crystal, space group, theory, remark, result
AgCu5Pd2, No. 139, r²SCAN, -, cell volume per atom 13.1 Å3/atom
CuBaF5, No. 71, r²SCAN, -, Cu NQCC (absolute value) 160 MHz; highest pure quadrupole resonance frequency of copper 80.1 MHz
CoFe2, No. 12, r²SCAN, -, ρλ along the worst axis 11.3 ×10⁻¹⁶ Ω m²; spin polarization of the current 73 %
Heusler AlMnAu2, -, r²SCAN, -, B_0 134 GPa
GaRh2SrSi, No. 129, r²SCAN, -, ρλ along the worst axis 24.5 ×10⁻¹⁶ Ω m²
PaCuRbS3, No. 63, r2SCAN+rVV10, -, "electron occupation of the 4p subshell per rubidium atom 6.0; rubidium 4p band centre (filled states only, valence band top at zero) -11.97 eV; electron occupation of the 3d subshell per copper atom 9.7; copper 3d band centre (filled states only, valence band top at zero) -3.10 eV; electron occupation of the 6d subshell per protactinium atom 2.5; electron occupation of the 5f subshell per protactinium atom 1.9"
Ce2K2S5, No. 64, r2SCAN with spin–orbit coupling, -, valence-band spin splitting 0.00 meV; spin-splitting parameter α of the valence band 0.00 eV Å; spin-orbit-induced spin splitting in the conduction band 0.00 meV; conduction band spin splitting parameter α_c 0.00 eV Å
Ir6ZrSc5, No. 71, r²SCAN, -, Re(ε) at 633 nm -6.0; imaginary relative permittivity (2nk) at 633 nm 13
Ag2YHoTe4, No. 35, HSE, 4f levels left out, "computed E_g (direct) 1.48 eV; computed fundamental gap including spin–orbit effects 1.38 eV; computed direct gap E_g,dir with spin-orbit coupling included 1.43 eV"
TlAg(BF4)2, R-3, r²SCAN, -, principal EFG component V_zz at the Tl site 0.096 ×10²¹ V/m²; η of the EFG at Tl 0.00; principal EFG component V_zz at the Ag site 0.191 ×10²¹ V/m²; η of the EFG at Ag 0.00; principal EFG component V_zz at the B site 0.034 ×10²¹ V/m²; η of the EFG at B 0.00
Pt2MgCa8, No. 12, r²SCAN, -, mean Bader charge on calcium atoms 1.12 e; mean Bader charge on magnesium atoms -2.38 e; mean Bader charge on platinum atoms -3.31 e
Al3Ga4Ag2, No. 2, r²SCAN, -, reflectance at 450 nm 82 %; reflectance at 550 nm 80 %; reflectance at 633 nm 79 %; reflectance at 650 nm 79 %
FeLi4SbO6, No. 5, r2SCAN+U, -, ΔH_f -2.06 eV per atom
Pd2CoK2O6, No. 12, r2SCAN+U, -, ⟨μ_spin(Co)⟩ including induced moments 3 μB
VCr, Pm-3m, r²SCAN, -, modulus of elasticity in shear 67.7 GPa; E-modulus 174 GPa; transverse contraction ratio 0.29; D_calc 6.70 g/cc; bulk modulus B 136 GPa; A^U 0.75
LaRhSb, I41md, r2SCAN+rVV10, -, Re(ε) at 633 nm -3.7; imaginary relative permittivity (2nk) at 633 nm 18